Calculated properties

m-hafnium oxide, Si atom occupying a Hf lattice site adjacent to a W atom occupying a Hf lattice site, charge 0, spin 1, about C1 symmetry, nucleus: O with 1 W at 2.03 Å and 2 Hf at 2.05 to 2.14 Å, 2.03 Å from the atom with the most spin; DD-PBE0 on HSE06 geometries; isotropic part of the ¹⁷O hyperfine tensor -1.98 MHz; anisotropic part b of the ¹⁷O hyperfine interaction (A∥ = a_iso + 2b) -2.54 MHz; e²qQ/h for ¹⁷O 2.18 MHz; integrated spin magnetization in the atom's Voronoi volume 0.044 electrons
HZO (space group Pc, no. 7), Al atom occupying a Zr lattice site adjacent to a Si atom occupying a Hf lattice site, polar orthorhombic phase, Hf and Zr in alternate (001) planes, charge 0, spin 1/2, about C1 symmetry, nucleus: O with 2 Hf at 2.00 to 2.21 Å and 1 Zr at 2.14 Å, 2.87 Å from the atom with the most spin; PBEsol on HSE06 geometries (remark: a lower, rearranged state exists); isotropic part of the ¹⁷O hyperfine tensor -3.40 MHz; anisotropic part b of the ¹⁷O hyperfine interaction (A∥ = a_iso + 2b) -5.68 MHz; e²qQ/h for ¹⁷O 1.41 MHz; integrated spin magnetization in the atom's Voronoi volume 0.035 electrons
magnesium oxide (space group Fm-3m, no. 225), F atom occupying an O lattice site adjacent to a Mg vacancy, charge +1, spin 1, about Cs symmetry, nucleus: O with 5 Mg at 2.13 to 2.24 Å, 2.96 Å from the atom with the most spin; DD-PBE0 on HSE06 geometries (remark: HSE06, which gave the structure, may spread the hole too far); isotropic part of the ¹⁷O hyperfine tensor -25.6 MHz; anisotropic part b of the ¹⁷O hyperfine interaction (A∥ = a_iso + 2b) -60.4 MHz; e²qQ/h for ¹⁷O -15.4 MHz; integrated spin magnetization in the atom's Voronoi volume 0.822 electrons
HfSiO4 (space group I41/amd), Al on Si's site next to F on O's site, charge -1, spin 1/2, about Cs symmetry, nucleus: O with 1 Si at 1.60 Å and 2 Hf at 2.14 to 2.18 Å, 2.14 Å from the atom with the most spin; HSE06 hybrid DFT (remark: this charge is never the stable one); isotropic part of the ¹⁷O hyperfine tensor 8.52 MHz; anisotropic part b of the ¹⁷O hyperfine interaction (A∥ = a_iso + 2b) -2.17 MHz; integrated spin magnetization in the atom's Voronoi volume 0.051 electrons; PAW-sphere s spin population of the atom -0.001 electrons; p-orbital spin population in the atom's PAW sphere 0.001 electrons
baddeleyite (zirconia), Os atom occupying a Zr lattice site, charge -3, spin 1/2, about C1 symmetry, nucleus: O with 1 Os at 1.97 Å and 2 Zr at 2.00 to 2.12 Å, 1.97 Å from the atom with the most spin; DD-PBE0 on HSE06 geometries (remark: this charge is never the stable one); isotropic part of the ¹⁷O hyperfine tensor -2.36 MHz; anisotropic part b of the ¹⁷O hyperfine interaction (A∥ = a_iso + 2b) -10.2 MHz; e²qQ/h for ¹⁷O -2.28 MHz; integrated spin magnetization in the atom's Voronoi volume 0.073 electrons
disilicon dinitride oxide (space group Cmc2_1, no. 36), F atom occupying an O lattice site adjacent to a P atom occupying a Si lattice site, charge +1, spin 1/2, about C1 symmetry, nucleus: O with 2 Si at 1.61 to 1.63 Å, 2.98 Å from the atom with the most spin; r2SCAN on HSE06 geometries (remark: in a test radical the isotropic part was over 25% off the all-electron value); isotropic part of the ¹⁷O hyperfine tensor -6.83 MHz; anisotropic part b of the ¹⁷O hyperfine interaction (A∥ = a_iso + 2b) -2.97 MHz
wurtzite zinc oxide, Cu atom occupying a Zn lattice site adjacent to a Sn atom occupying a Zn lattice site, charge +2, spin 1/2, about C1 symmetry, nucleus: O with 1 Cu at 1.90 Å and 3 Zn at 1.97 to 2.00 Å, 1.9 Å from the atom with the most spin; DD-PBE0 on HSE06 geometries; isotropic part of the ¹⁷O hyperfine tensor -9.12 MHz; anisotropic part b of the ¹⁷O hyperfine interaction (A∥ = a_iso + 2b) -10.2 MHz; e²qQ/h for ¹⁷O -1.02 MHz; integrated spin magnetization in the atom's Voronoi volume 0.054 electrons
α-alumina, Mn atom occupying an Al lattice site, charge 0, spin 2, about C1 symmetry, nucleus: O with 3 Al at 1.83 to 1.97 Å and 1 Mn at 2.07 Å, 2.07 Å from the atom with the most spin; HSE06 hybrid DFT; isotropic part of the ¹⁷O hyperfine tensor -9.51 MHz; anisotropic part b of the ¹⁷O hyperfine interaction (A∥ = a_iso + 2b) -1.67 MHz; e²qQ/h for ¹⁷O 2.51 MHz; η_Q 0.46; integrated spin magnetization in the atom's Voronoi volume 0.046 electrons; PAW-sphere s spin population of the atom 0.004 electrons
bixbyite yttrium oxide, Zn atom occupying an Y lattice site, charge +2, spin 3/2, on the Y site with 6 O at a mean 2.28 Å, about C3 symmetry, nucleus: O with 4 Y at 2.26 to 2.31 Å, 2.82 Å from the atom with the most spin, mean of 3 alike; DD-PBE0 on HSE06 geometries (remark: a lower, rearranged state exists; the ground state is unsure); isotropic part of the ¹⁷O hyperfine tensor -1.09 MHz; anisotropic part b of the ¹⁷O hyperfine interaction (A∥ = a_iso + 2b) -1.58 MHz; e²qQ/h for ¹⁷O -0.79 MHz; integrated spin magnetization in the atom's Voronoi volume 0.025 electrons
anatase titanium dioxide, Mn atom occupying a Ti lattice site, charge +1, spin 2, about Cs symmetry, nucleus: O with 1 Mn at 1.94 Å and 2 Ti at 2.10 to 2.32 Å, 1.94 Å from the atom with the most spin; HSE06 hybrid DFT (remark: a lower, rearranged state exists; a state with opposed spins is lower; the ground state is unsure); isotropic part of the ¹⁷O hyperfine tensor -13.9 MHz; anisotropic part b of the ¹⁷O hyperfine interaction (A∥ = a_iso + 2b) -32.0 MHz; e²qQ/h for ¹⁷O -13.1 MHz; η_Q 0.47; integrated spin magnetization in the atom's Voronoi volume 0.873 electrons; PAW-sphere s spin population of the atom 0.013 electrons
α-quartz silica, Ir in an interstitial position, charge 0, spin 1/2, about C1 symmetry, nucleus: O with 2 Si at 1.61 to 1.62 Å, 3.37 Å from the atom with the most spin; PBEsol on HSE06 geometries; isotropic part of the ¹⁷O hyperfine tensor -2.48 MHz; anisotropic part b of the ¹⁷O hyperfine interaction (A∥ = a_iso + 2b) -1.32 MHz; e²qQ/h for ¹⁷O -5.21 MHz; integrated spin magnetization in the atom's Voronoi volume 0.011 electrons
monoclinic gallium oxide, Ca atom occupying a Ga lattice site adjacent to a F atom occupying an O lattice site, charge +1, spin 1/2, on the O site with 3 Ga at a mean 1.91 Å and the Ga site with 6 O at a mean 2.00 Å, about C1 symmetry, nucleus: O with 3 Ga at 1.86 to 1.95 Å, 2.78 Å from the atom with the most spin; r2SCAN on HSE06 geometries (remark: in a test radical the isotropic part was over 25% off the all-electron value); isotropic part of the ¹⁷O hyperfine tensor -8.48 MHz; anisotropic part b of the ¹⁷O hyperfine interaction (A∥ = a_iso + 2b) -9.79 MHz
α-quartz GeO2 (space group P3121), F on O's site next to Si on Ge's site, charge 0, spin 1/2, about C1 symmetry, nucleus: O with 1 Si at 1.62 Å and 1 Ge at 1.75 Å, 3.49 Å from the atom with the most spin; DD-PBE0 on HSE06 geometries (remark: this charge is never the stable one); isotropic part of the ¹⁷O hyperfine tensor -7.00 MHz; anisotropic part b of the ¹⁷O hyperfine interaction (A∥ = a_iso + 2b) -0.61 MHz; e²qQ/h for ¹⁷O -6.77 MHz; integrated spin magnetization in the atom's Voronoi volume 0.009 electrons
rutile tin dioxide, N atom occupying an O lattice site adjacent to a Zn atom occupying a Sn lattice site, charge -2, spin 1/2, about C2v symmetry, nucleus: O with 3 Sn at 2.02 to 2.10 Å, 2.7 Å from the atom with the most spin; r2SCAN on HSE06 geometries (remark: in a test radical the isotropic part was over 25% off the all-electron value); isotropic part of the ¹⁷O hyperfine tensor 8.38 MHz; anisotropic part b of the ¹⁷O hyperfine interaction (A∥ = a_iso + 2b) -1.40 MHz
zirconium silicate (space group I4_1/amd, no. 141), F atom occupying an O lattice site adjacent to a N atom occupying an O lattice site, charge -1, spin 1/2, about Cs symmetry, nucleus: O with 1 Si at 1.63 Å and 2 Zr at 2.18 to 2.32 Å, 2.32 Å from the atom with the most spin; r2SCAN on HSE06 geometries (remark: this charge is never the stable one; in a test radical the isotropic part was over 25% off the all-electron value); isotropic part of the ¹⁷O hyperfine tensor 0.42 MHz; anisotropic part b of the ¹⁷O hyperfine interaction (A∥ = a_iso + 2b) -0.56 MHz